Simulation summary

Y2HfO5 [No. 62] was studied in DD-r2SCANH with spin-orbit coupling, where its DD-r²SCANH Eg(min. direct) − Eg(fundamental) equals 0.00 eV.
Within DD-r2SCANH with spin-orbit coupling, SnNb2O6 [No. 15] is found to have a DD-r²SCANH Eg(min. direct) − Eg(fundamental) of 0.13 eV.
ZnGeO3 [No. 62] was studied in DD-r2SCANH with spin-orbit coupling, where its DD-r²SCANH Eg(min. direct) − Eg(fundamental) equals 0.00 eV.
Within DD-r2SCANH with spin-orbit coupling, Mg3Te2Se [Cc] is found to have a DD-r²SCANH Eg(min. direct) − Eg(fundamental) of 0.00 eV.
Within DD-r2SCANH with spin-orbit coupling, fluorite CdF2 is found to have a DD-r²SCANH Eg(min. direct) − Eg(fundamental) of 0.55 eV.
Within DD-r2SCANH with spin-orbit coupling, Mg2ZnO3 [No. 71] is found to have a DD-r²SCANH Eg(min. direct) − Eg(fundamental) of 0.59 eV.
Within DD-r2SCANH with spin-orbit coupling, ordered Mg0.5Hg0.25Cd0.25Te [No. 121] is found to have a DD-r²SCANH Eg(min. direct) − Eg(fundamental) of 0.00 eV.
CaMg2As2 [No. 164] was studied in DD-r2SCANH with spin-orbit coupling, where its DD-r²SCANH Eg(min. direct) − Eg(fundamental) equals 0.64 eV.
LaVN3 [No. 12] was studied in DD-r2SCANH with spin-orbit coupling, where its DD-r²SCANH Eg(min. direct) − Eg(fundamental) equals 0.20 eV.
Lu3Sb5O12 [No. 217] was studied in DD-r2SCANH with spin-orbit coupling, where its DD-r²SCANH Eg(min. direct) − Eg(fundamental) equals 0.01 eV.
Within DD-r2SCANH, CrN2 [No. 194] is found to have a DD-r²SCANH Eg(min. direct) − Eg(fundamental) of 0.00 eV.
CsNdNb2O7 [Pmc21] was studied in DD-r2SCANH (remark: 4f levels left out), where its DD-r²SCANH Eg(min. direct) − Eg(fundamental) equals 0.05 eV.